| crystal | system | theory | remark | infrared intensity (per cell, field normal to the surface) [km/mol] |
|---|---|---|---|---|
| low-cristobalite SiO2(101) (single-silanol coverage: 4.9 nm⁻²) | band of the Hf-O stretch of OH bonded to Hf (one mode per cell) at the reacting site after the step Hf-O-H* + ZnEt2 → Hf-O-ZnEt* + C2H6 (earlier: HfCl4 binds at O-H and loses Cl as HCl, then H2O replaces the grafted group's Cl with OH, releasing HCl (three times)), cell covering 1.6 square nanometres | r2SCAN+rVV10 | not checked against measurements; the product may have lower forms; less sure, as it couples to atoms that were held | 0.2 |